formula & symmetry & system & method & largest lasting moment of a d shell in the paramagnet [μB] & largest instantaneous moment of a d shell [μB] \\
\hline
Al1 B1 Mn1 & C2/m, No. 12 & (010) facet, 8.7 Å thick layer & PBEsol+DMFT & 2.478 & 2.918 \\